DFT results

HSE predicts that Hf2Ti4NiSb [Pm] has a density of states within about 0.2 eV of the Fermi level of 0.637 states/eV per atom.

TPSS predicts that Y2Hg2In [P4/mbm] has a density of states within about 0.2 eV of the Fermi level of 0.623 states/eV per atom.

GGA-PBEsol predicts that Mo2ZnC [R-3m] (on the lattice of Cr2ZnC) has a density of states within about 0.2 eV of the Fermi level of 0.546 states/eV per atom and a mean Fermi velocity of 4.647 10⁵ m/s.

SCAN+rVV10 gives NbCr3C4 [Pm-3m] (-3% (001) biaxial strain, out-of-plane dimension fixed) a density of states within about 0.2 eV of the Fermi level of 0.569 states/eV per atom, a spin polarisation near the Fermi level of 71.48 % and a largest spin moment on one atom of 2.263 μB.